When Li3ReH6 (Fm-3m) is calculated with r²SCAN, the energy of formation is -0.12 eV/atom. We ran DFT-LDA on intermetallic Ta2Cu3 (I4/mmm) (remark: doubtful: it includes the strain energy of another functional's geometry) and found that its energy of formation is 0.14 eV/atom. We ran BLYP on Pt4Ni3 (R3) (spins ferromagnetic) (remark: doubtful: it includes the strain energy of another functional's geometry) and found that its energy of formation is 0.00 eV/atom. We ran GGA-PBEsol on Ge5S7 (C2/m) and found that its energy of formation is -0.29 eV/atom. When La9Rh2Sn3 (P-3m1) is calculated with PET-OMat-S (machine-learned potential), the energy of formation is -0.52 eV/atom. We ran GGA-PBEsol on intermetallic FeNi7 (P-6m2) and found that its energy of formation is -0.02 eV/atom. When the vanadium nickel silicide V5NiSi2 (P-4m2) is calculated with GGA-PBEsol, the energy of formation is -0.49 eV/atom. When intermetallic V5RhAl2 (P-4m2) is calculated with MACE-MPA-0 (machine-learned potential), the energy of formation is -0.30 eV/atom. We ran r²SCAN on the lead mercury selenide Pb3Hg5Se8 (P3m1) and found that its energy of formation is -0.31 eV/atom. When intermetallic U2Ta (I4/mmm) is calculated with HSE, the energy of formation is 0.19 eV/atom. When Hg2Be4Se3Te3 (P3m1) is calculated with PET-OMat-S (machine-learned potential), the energy of formation is -0.33 eV/atom. We ran PET-OMat-S (machine-learned potential) on Hg2Zn3S2Se3 (Imm2) and found that its energy of formation is -0.50 eV/atom. When Sb4MnSe8 (R-3m) is calculated with vdW-DF-cx (remark: doubtful: it includes the strain energy of another functional's geometry), the energy of formation is -0.22 eV/atom. When intermetallic CuW8 (I4/mmm) is calculated with GGA-PBEsol, the energy of formation is 0.19 eV/atom. We ran HSE on the lead cadmium tin sulfide PbCd2SnS4 (Pmmm) (remark: doubtful: it includes the strain energy of another functional's geometry) and found that its energy of formation is -0.47 eV/atom. When Ca3Sc3Si2TaO14 (P321) is calculated with TPSS (remark: doubtful: it includes the strain energy of another functional's geometry), the energy of formation is -3.22 eV/atom. We ran HSE on WRu8 (I4/mmm) (remark: doubtful: it includes the strain energy of another functional's geometry) and found that its energy of formation is 0.13 eV/atom. We ran GGA-PBEsol on intermetallic Au6Sn5 (C2/m) and found that its energy of formation is -0.14 eV/atom. When Zr4SiC5 (R3m) is calculated with rev-vdW-DF2, the energy of formation is 0.21 eV/atom. We ran DFT-LDA on intermetallic MgMn2Rh3 (P4/mmm) (remark: doubtful: it includes the strain energy of another functional's geometry) and found that its energy of formation is -0.07 eV/atom. When the lead tin magnesium selenide PbSnMgSe3 (Imm2) is calculated with GGA-PBEsol, the energy of formation is -0.71 eV/atom. We ran OFR2 on the platinum silver fluoride PtAgF6 (R-3) (R-3 symmetry prior to optimization) (remark: doubtful: it includes the strain energy of another functional's geometry) and found that its energy of formation is -1.27 eV/atom. We ran r²SCAN on intermetallic Zr3Ta3Ir2 (Pmm2) and found that its energy of formation is -0.47 eV/atom. We ran SevenNet-0 (machine-learned potential) on MgCd7SeTe7 (Pmm2) and found that its energy of formation is -0.56 eV/atom. We ran DFT-LDA on PbZrPI (R3m) (remark: doubtful: it includes the strain energy of another functional's geometry) and found that its energy of formation is -0.61 eV/atom. When intermetallic TiTaMo4 (Cmmm) is calculated with SCAN (remark: doubtful: it includes the strain energy of another functional's geometry), the energy of formation is -0.17 eV/atom. When the potassium silver titanium selenide K2Ag2TiSe4 (C222) is calculated with HSE, the energy of formation is -1.05 eV/atom. We ran DFT-LDA on intermetallic WPd8 (I4/mmm) (remark: doubtful: it includes the strain energy of another functional's geometry) and found that its energy of formation is -0.13 eV/atom. When GeSnS2Te2 (P-3m1) is calculated with HSE06+D3(BJ) (remark: doubtful: it includes the strain energy of another functional's geometry), the energy of formation is -0.23 eV/atom. We ran r2SCAN+D4 on Al4NAs3 (Amm2) and found that its energy of formation is -0.59 eV/atom. When intermetallic CrFe2Al (P4/mmm) is calculated with r²SCAN, the energy of formation is 0.14 eV/atom. We ran GGA-PBEsol on Sr2AsF (R-3m) and found that its energy of formation is -1.98 eV/atom.